First-principles data

compound & case & method & remark & result \\
\hline
amorphous InGaZnO4 & Ga atom (neighbours O at 1.85, 1.85 and 1.85 Å; H at 1.65 Å; nearest metal Zn at 3.03 Å; 1.65 Å from the defect) at an O vacancy holding one H (charge +1; as H on metal; the missing O was bonded to 2 Ga and 1 Zn; nearest metals Ga at 1.8 Å, Zn at 1.8 Å, Ga at 2.9 Å, Zn at 3.8 Å and Ga at 3.9 Å) & LAK ΔSCF on r2SCAN geometries & not checked against measurements; a learned potential made the glass; without the cell's charged background, about 0.2 eV higher per unit of positive charge & Ga 2p core-level binding energy shift relative to the Ga average in the defect-free film 0.53 eV \\
amorphous In-Ga-Zn-O (In:Ga:Zn = 3:1:2) & Ga atom (neighbours O at 1.82, 1.87 and 1.88 Å; H at 1.56 Å; nearest metal Zn at 2.91 Å; 1.56 Å from the defect) at interstitial H (charge -1; as H on metal; nearest metals Ga at 1.6 Å, Zn at 2.1 Å, In at 3.1 Å, Zn at 3.2 Å and In at 3.3 Å) & LAK ΔSCF on r2SCAN geometries & not checked against measurements; a learned potential made the glass; usually not the lowest form at this charge; includes a lasting rearrangement of the glass; without the cell's charged background, about 0.2 eV higher per unit of positive charge & Ga 2p core-level binding energy shift relative to the Ga average in the defect-free film -0.17 eV \\
amorphous oxide of In and Ga in the atomic ratio 3:1 & nearest metal to an H on metal at an O vacancy holding one H (charge -1; with two electrons trapped on metals) & HSE06 ΔSCF on r2SCAN geometries & not checked against measurements; a learned potential made the glass; without the cell's charged background, about 0.2 eV higher per unit of positive charge; most sites may ionize in a larger cell; some sites include a lasting rearrangement of the glass; most sites are probably less stable than at charge +1 & mean shift in Ga 2p core-electron binding energy (ΔCEBE) across 5 sites where the atom is gallium, measured from that element's average in the defect-free film -0.03 eV; minimum Ga 2p core-level binding-energy shift over 5 Ga sites (relative to the Ga mean in the defect-free film) -0.25 eV; highest gallium 2p binding-energy shift among the 5 sites occupied by gallium, with that element's mean in the defect-free film taken as zero 0.16 eV \\
amorphous In-Ga-Zn oxide (In:Ga:Zn = 1:1:2) & Ga atom (neighbours O at 1.83, 1.91, 1.99, 2.03 and 2.20 Å; nearest metal Zn at 2.98 Å; 2.49 Å from the defect) at an O vacancy (charge +2; the missing O was bonded to 1 In, 1 Ga and 2 Zn; nearest metals Zn at 1.7 Å, In at 2.3 Å, Ga at 2.5 Å, Zn at 3.1 Å and Zn at 3.3 Å) & LAK ΔSCF on r2SCAN geometries & not checked against measurements; a learned potential made the glass; includes a lasting rearrangement of the glass; without the cell's charged background, about 0.2 eV higher per unit of positive charge & Ga 2p core-level binding energy shift relative to the Ga average in the defect-free film 0.34 eV \\
c-elemental silicon & lithium-gallium pair (Liᵢ–Ga_{Si}), charge 0, atom: Ga with 4 Si at 2.34 to 2.44 Å and 1 Li at 2.39 Å, part of the defect & HSE06 ΔSCF on r2SCAN geometries & such values missed their lab check, which had only other elements; one k-point can split like atoms by about 0.3 eV & Ga 2p binding energy minus that of gallium substituting for silicon in charge state -1 0.59 eV \\
amorphous oxide of In and Ga in the atomic ratio 1:5 & Ga atom (with a share of the trapped electrons; neighbours O at 1.88, 1.97 and 2.02 Å; H at 1.71 Å; nearest metal In at 2.59 Å; 1.71 Å from the defect) at an O vacancy holding one H (charge -1; as H on metal; the missing O was bonded to 3 Ga; nearest metals Ga at 1.8 Å, Ga at 1.9 Å, Ga at 2.2 Å, Ga at 3.3 Å and Ga at 3.9 Å) & LAK ΔSCF on r2SCAN geometries & not checked against measurements; a learned potential made the glass; metals trap two of the electrons, and in HSE06 such forms are almost never as stable as charge +1; without the cell's charged background, about 0.2 eV higher per unit of positive charge & Ga 2p core-level binding energy shift relative to the Ga average in the defect-free film -0.55 eV \\
amorphous In-Ga-Zn-O (In:Ga:Zn = 2:3:1) & metal with a share of the trapped electrons at an O vacancy (charge 0) & LAK ΔSCF on r2SCAN geometries & not checked against measurements; a learned potential made the glass & mean shift in Ga 2p core-electron binding energy (ΔCEBE) across 7 sites where the atom is gallium, measured from that element's average in the defect-free film -0.39 eV; minimum Ga 2p core-level binding-energy shift over 7 Ga sites (relative to the Ga mean in the defect-free film) -0.79 eV; highest gallium 2p binding-energy shift among the 7 sites occupied by gallium, with that element's mean in the defect-free film taken as zero -0.05 eV; 1σ spread of the Ga 2p core-level binding-energy shift over 7 sites where that atom is Ga 0.30 eV \\
amorphous In-Ga-Zn-O (In:Ga:Zn = 1:3:2) & Ga atom (with a share of the trapped electrons; neighbours O at 1.88, 1.90 and 1.94 Å; nearest metal Ga at 2.51 Å; 1.44 Å from the defect) at an O vacancy (charge 0; the missing O was bonded to 1 In and 3 Ga; nearest metals Ga at 1.4 Å, Ga at 1.5 Å, Ga at 2.4 Å, In at 2.4 Å and Ga at 3.2 Å) & HSE06 ΔSCF on r2SCAN geometries & not checked against measurements; a learned potential made the glass & Ga 2p core-level binding energy shift relative to the Ga average in the defect-free film -0.20 eV \\
amorphous In-Ga-Zn oxide (In:Ga:Zn = 1:2:1) & Ga atom (neighbours O at 1.79, 1.86, 1.86 and 1.90 Å; nearest metal In at 3.11 Å), defect-free, quenched sample 1 & LAK ΔSCF on r2SCAN geometries & not checked against measurements; a learned potential made the glass & Ga 2p core-level binding energy shift relative to the Ga average in the defect-free film 0.01 eV \\
amorphous In-Ga-Zn-O (In:Ga:Zn = 4:2:3) & Ga atom (neighbours O at 1.86, 1.87 and 1.88 Å; H at 1.56 Å; nearest metal In at 3.07 Å; 1.56 Å from the defect) at an O vacancy holding two H (charge 0; as two H on metals; the missing O was bonded to 2 In and 2 Ga; nearest metals Ga at 1.7 Å, Ga at 2.2 Å, In at 2.4 Å, In at 2.4 Å and Zn at 3.6 Å) & r2SCAN ΔSCF & not checked against measurements; a learned potential made the glass & Ga 2p core-level binding energy shift relative to the Ga average in the defect-free film 0.10 eV \\
amorphous Al2O3 on amorphous InGa3Zn2O8 & Ga atom (bonded to 1 H at 1.65 Å and 3 O at 1.79 to 1.89 Å; bonded to the added H; 0.6 Å into the amorphous InGa3Zn2O8 from the interface) at an O vacancy with added 2 H (charge +2; 0.9 Å into the amorphous InGa3Zn2O8 from the interface) in a stack & r2SCAN ΔSCF on HSE06 geometries & atoms' shifts narrowly missed their lab check; one small model of the interface; includes a wider rearrangement of the stack & Ga 2p BE shift (reference: mean peak position inside the amorphous InGa₃Zn₂O₈, defect absent) 0.69 eV \\
Al₂SiO₅ film on the GaN(0001) substrate & Ga atom (bonded to 1 O at 1.90 Å and 3 N at 1.92 to 1.95 Å; 0.9 Å into the GaN from the interface at the Ga face (0001) of GaN) in a stack & HSE06 ΔSCF & atoms' shifts narrowly missed their lab check; one small model of the interface & gallium 2p binding energy minus its average over the interior of the GaN 0.24 eV \\